Simulation summary

Task: estimate the r2SCAN+rVV10 result for F7SiY in Pmmn, no. 59.
Answer: volume 11.0 Å³/atom